Calculated properties

We ran r2SCAN meta-GGA on InN:Sn (P6_3mc, N_Sn = 4.5×10²⁰ cm⁻³, substitutional on 1.39% of the In sublattice) (regularly spaced neutral dopants, constrained to the pristine r2SCAN cell, no SO coupling) (remark: the same calculation in HSE06 missed its lab check) and found that its increase in the absorption threshold energy on adding the same number of electrons to the undoped host in jellium is 1.351 eV, its electron effective mass from the plasma frequency (undoped host in jellium, same n) is 0.334 m0 and its unscreened plasma energy ħω_p of the undoped host at the same electron density in jellium is 1.36 eV.

We ran HSE06 on r2SCAN geometries on Mg-doped GaAlAs$_2$ (P-4m2, 1.4×10²¹ cm⁻³, 12.5% of Al sites substituted) (ordered alloy, periodic dopants in charge state q = 0, undoped lattice parameters from r2SCAN, w/o SOC) (remark: this method missed its lab check) and found that its blue shift of the absorption edge is 0.284 eV, its m*$_{opt}$ (holes) is 0.523 m0 and its intraband plasma frequency is 1.90 eV.

We ran TASK on r2SCAN geometries on bulk CdTe (F-43m) in which 3.12% of the tellurium sites are occupied by iodine (impurity density 4.5×10²⁰ cm⁻³) (neutral dopants in a periodic supercell, lattice constants fixed at the undoped r2SCAN+rVV10 values, without SOC) (remark: the same calculation in HSE06 missed its lab check; the sampled k-points may miss some valleys) and found that its increase in the absorption threshold energy on adding the same number of electrons to the undoped host in jellium is 0.965 eV, its electron effective mass from the plasma frequency (undoped host in jellium, same n) is 0.394 m0 and its unscreened plasma energy ħω_p of the undoped host at the same electron density in jellium is 1.26 eV.

When bulk ZnSe (F-43m) in which 1.56% of the zinc sites are occupied by lithium (impurity density 3.4×10²⁰ cm⁻³) (regularly spaced neutral dopants, constrained to the pristine r2SCAN cell, no SO coupling) is calculated with LAK on r2SCAN geometries (remark: the same calculation in HSE06 missed its lab check), the blue shift of the absorption edge is 0.189 eV, the m*$_{opt}$ (holes) is 0.732 m0 and the intraband plasma frequency is 0.804 eV.

We ran HSE06 on r2SCAN geometries on bulk ZnSe (F-43m) in which 3.12% of the selenium sites are occupied by nitrogen (impurity density 6.9×10²⁰ cm⁻³) (regularly spaced neutral dopants, constrained to the pristine r2SCAN cell, no SO coupling) (remark: this method missed its lab check) and found that its Burstein–Moss shift ΔE$_{BM}$ (undoped host, rigid bands, same hole concentration) is 0.279 eV, its conductivity effective mass of the undoped host with the same number of holes in the rigid-band model is 0.672 m0 and its unscreened Drude plasma frequency of the pure host with equivalent rigid-band hole doping is 1.19 eV.

When diamond-structure Ge (Fd-3m) in which Be replaces 0.781% of the atoms (N_Be = 3.4×10²⁰ cm⁻³) (periodically doped with neutral impurities, r2SCAN cell parameters from before doping, excluding SOC, CB edge read at the L point) is calculated with TASK on r2SCAN geometries (remark: the same calculation in HSE06 missed its lab check), the Burstein–Moss shift ΔE$_{BM}$ (undoped host, rigid bands, same hole concentration) is 0.671 eV, the conductivity effective mass of the undoped host with the same number of holes in the rigid-band model is 0.267 m0 and the unscreened Drude plasma frequency of the pure host with equivalent rigid-band hole doping is 1.88 eV.

We ran LAK on r2SCAN geometries on GaSb (F-43m) with Se on 1.56% of the Sb sites (2.7×10²⁰ cm⁻³) (periodic array of neutral dopants, at the undoped r2SCAN+rVV10 lattice, no spin-orbit coupling) (remark: the same calculation in HSE06 missed its lab check) and found that its Burstein–Moss shift of the undoped host at the same electron concentration in the rigid-band approximation is 0.387 eV, its optical effective mass of the undoped host in the rigid-band approximation at the same electron concentration is 0.162 m0 and its unscreened plasma energy E$_p$ for an equal density of conduction electrons in the frozen band structure of the undoped crystal is 1.53 eV.

When Zn2SnO4 (P4122) with Zr on 6.25% of the Zn sites (1.5×10²¹ cm⁻³) (periodic array of neutral dopants, site beside 6 O, at the undoped r2SCAN lattice, site symmetry 2, no spin-orbit coupling) is calculated with LAK on r2SCAN geometries (remark: the same calculation in HSE06 missed its lab check; another form is close in energy, and other methods may prefer it), the Burstein–Moss shift of the undoped host at the same electron concentration in the rigid-band approximation is 1.902 eV, the optical effective mass of the undoped host in the rigid-band approximation at the same electron concentration is 0.575 m0 and the unscreened plasma energy E$_p$ for an equal density of conduction electrons in the frozen band structure of the undoped crystal is 2.72 eV.

We ran HSE06 on r2SCAN geometries on bulk CdTe (F-43m) in which 6.25% of the tellurium sites are occupied by arsenic (impurity density 9.0×10²⁰ cm⁻³) (neutral dopants in a periodic supercell, lattice constants fixed at the undoped r2SCAN+rVV10 values, without SOC) (remark: this method missed its lab check) and found that its blue shift of the absorption edge is 0.248 eV, its m*$_{opt}$ (holes) is 0.604 m0 and its intraband plasma frequency is 1.44 eV.

We ran r2SCAN meta-GGA on Si-doped GaAlAs$_2$ (P-4m2, 1.4×10²¹ cm⁻³, 6.25% of As sites substituted) (ordered alloy, periodic dopants in charge state q = 0, undoped lattice parameters from r2SCAN, w/o SOC) (remark: the same calculation in HSE06 missed its lab check) and found that its blue shift of the absorption edge is 0.288 eV, its m*$_{opt}$ (holes) is 0.502 m0 and its intraband plasma frequency is 1.94 eV.

When In2O3 (Ia-3) with Te on 3.12% of the In sites (9.5×10²⁰ cm⁻³) (periodic array of neutral dopants, site beside 6 O, at the undoped r2SCAN lattice, site symmetry 3, no spin-orbit coupling) is calculated with LAK on r2SCAN geometries (remark: the same calculation in HSE06 missed its lab check; another form is close in energy, and other methods may prefer it), the Burstein–Moss shift of the undoped host at the same electron concentration in the rigid-band approximation is 1.184 eV, the optical effective mass of the undoped host in the rigid-band approximation at the same electron concentration is 0.392 m0 and the unscreened plasma energy E$_p$ for an equal density of conduction electrons in the frozen band structure of the undoped crystal is 1.83 eV.

We ran LAK on r2SCAN geometries on Zn2SnO4 (P4122) with Ce on 6.25% of the Zn sites (1.5×10²¹ cm⁻³) (periodic array of neutral dopants, site beside 4 O, at the undoped r2SCAN lattice, site symmetry 2, no spin-orbit coupling) (remark: the same calculation in HSE06 missed its lab check) and found that its Burstein–Moss shift of the undoped host at the same electron concentration in the rigid-band approximation is 1.357 eV, its optical effective mass of the undoped host in the rigid-band approximation at the same electron concentration is 0.466 m0 and its unscreened plasma energy E$_p$ for an equal density of conduction electrons in the frozen band structure of the undoped crystal is 2.14 eV.